Simulation summary

Calculations on rhombohedral potassium iodate (initial space group R3) with DFT-r2SCAN (remark: doubtful) yield a formation energy of -1.10 eV atom⁻¹. Experimentally, KIO3 (monoclinic) has a formation enthalpy of -121.5 kcal/mol (298 K).

Calculations on TaNbP2 (Imm2) with PET-OMat-S (machine-learned potential) yield a formation energy of -0.95 eV atom⁻¹.

With MACE-MPA-0 (machine-learned potential), we obtain for ScGaN2 (P3m1) a formation energy of -1.06 eV atom⁻¹.

Calculations on TiCrSb2 (P-3m1) with DFT-r2SCAN (remark: doubtful: it includes the strain energy of another functional's geometry) yield a formation energy of -0.32 eV atom⁻¹.

With DFT-PBEsol, we obtain for Zn2Hg2SeSTe2 (Pmm2) a formation energy of -0.32 eV atom⁻¹.

With DFT-r2SCAN, we obtain for WSSe (R3m) (remark: doubtful: it includes the strain energy of another functional's geometry) a formation energy of -0.73 eV atom⁻¹.

With PET-OMAD-S (machine-learned potential), we obtain for GaAlN2 (R3m) a formation energy of -0.31 eV atom⁻¹.

Calculations on W3NbS5Se3 (P3m1) with DFT-r2SCAN (remark: doubtful: it includes the strain energy of another functional's geometry) yield a formation energy of -0.85 eV atom⁻¹.